(010) MgZnS2 surface (Pnma), 9.1 Å thick film by LDA => VBM depth below vacuum 6.1 eV
MgCd4Se2Te3 (Cm), (010) surface, 6.7 Å film by PBEsol => VBM depth below vacuum 5.5 eV
AcHO2 (P21), (100) surface, 17.0 Å film by r2SCAN => VBM depth below vacuum 4.6 eV
(100) CsPb2Cl5 surface (Immm), 6.5 Å thick film by r²SCAN+rVV10 => VBM depth below vacuum 6.2 eV